First-principles data

r2SCAN predicts that rhombohedral Cs3Mo2F9 in R3m, No. 160 has a total magnetic moment per atom of 0.0 μ_B/atom. r2SCAN gives orthorhombic CaBe2N2 in Pnma, No. 62 a total magnetic moment per atom of 0.0 μ_B/atom. r2SCAN predicts that monoclinic Co5ZnAl4 in C2/m, No. 12 has a total magnetic moment per atom of 0.0 μ_B/atom. r2SCAN predicts that orthorhombic Rb2LiVO4 in Fddd, No. 70 has a total magnetic moment per atom of 0.0 μ_B/atom. r2SCAN gives monoclinic NaLaMgSb2 in P21/m, No. 11 a total magnetic moment per atom of 0.0 μ_B/atom. r2SCAN+rVV10 predicts that tetragonal Ta8HgSe in P4/nmm, No. 129 has a total magnetic moment per atom of 0.0 μ_B/atom. r2SCAN gives orthorhombic MnOsO4 in Cmmm, No. 65 a total magnetic moment per atom of 0.2 μ_B/atom. r2SCAN gives orthorhombic KTeF7 in Cmcm, No. 63 a total magnetic moment per atom of 0.0 μ_B/atom. PBE predicts that tetragonal Cs2PdI6 in I4/mmm, No. 139 has a total magnetic moment per atom of 0.0 μ_B/atom. PBE predicts that rhombohedral U2Rh3Si in R-3m, No. 166 has a total magnetic moment per atom of 0.5 μ_B/atom. PBE predicts that monoclinic Sr2CoSbO6 in C2/m, No. 12 has a total magnetic moment per atom of 0.0 μ_B/atom. r2SCAN+D4 predicts that CdWCl6 in P-6m2 has a total magnetic moment per atom of 0.0 μ_B/atom. r2SCAN gives orthorhombic RbEuBr3 in Pnma, No. 62 a total magnetic moment per atom of 1.4 μ_B/atom. r2SCAN+rVV10 predicts that Mn2P in P4/nmm has a total magnetic moment per atom of 0.0 μ_B/atom. r2SCAN predicts that tetragonal HgZrF6 in I41/amd, No. 141 has a total magnetic moment per atom of 0.0 μ_B/atom. r2SCAN predicts that orthorhombic Rb3AuO in Cmcm, No. 63 has a total magnetic moment per atom of 0.0 μ_B/atom. r2SCAN predicts that orthorhombic NaLiSn2S5 in C2221, No. 20 has a total magnetic moment per atom of 0.0 μ_B/atom. r2SCAN+rVV10 predicts that monoclinic Tl3Bi2Se5 in C2/m, No. 12 has a total magnetic moment per atom of 0.0 μ_B/atom. r2SCAN gives rhombohedral Na3O(CN) in R3m, No. 160 a total magnetic moment per atom of 0.0 μ_B/atom. r2SCAN+U gives hollandite KCr4O8 a total magnetic moment per atom of 0.7 μ_B/atom. Experimentally, it has a saturation moment per atom of 0.68 μB. r2SCAN gives pyrochlore Mn2In2O7 a total magnetic moment per atom of 0.5 μ_B/atom. PBE predicts that tetragonal LaNi4Sn2 in I4/mcm, No. 140 has a total magnetic moment per atom of 0.0 μ_B/atom. r2SCAN+rVV10 predicts that monoclinic CsTeSe3 in P21/c, No. 14 has a total magnetic moment per atom of 0.0 μ_B/atom. r2SCAN gives Pt3Au2Ga6Al4 in R-3m a total magnetic moment per atom of 0.0 μ_B/atom.